First-principles data

HSE06 + SOC run on BaAl2Si3O4N4 (space group Cmc21), electrons finished: Seebeck coefficient at 600 K and a carrier concentration of 1e+21 cm⁻³ = -37 uV/K
HSE06 + SOC run on C8H7CuO2S (space group Pc, monoclinic), free holes finished: Seebeck coefficient at 600 K and a carrier concentration of 1e+18 cm⁻³ = 547 uV/K, Seebeck coefficient at 600 K and a carrier concentration of 1e+19 cm⁻³ = 348 uV/K, Seebeck coefficient at 600 K and a carrier concentration of 1e+20 cm⁻³ = 151 uV/K
HSE06 + SOC run on LaTe3 (space group Cmcm), holes finished: Seebeck coefficient at 600 K and a carrier concentration of 1e+18 cm⁻³ = 0 uV/K, Seebeck coefficient at 600 K and a carrier concentration of 1e+19 cm⁻³ = 0 uV/K, Seebeck coefficient at 600 K and a carrier concentration of 1e+20 cm⁻³ = 0 uV/K
r²SCAN + SOC run on TaVO5 (tantalum vanadium oxide) (space group P21/c, monoclinic), n-type carriers finished: Seebeck coefficient at 600 K and a carrier concentration of 1e+21 cm⁻³ = -51 uV/K